formula  space group  method  calculated band gap [eV]
CoH₆NaZn  P312  HSE06 hybrid DFT  2.99
AsBa₂Se₄  P2₁/m  HSE06 hybrid DFT  0.00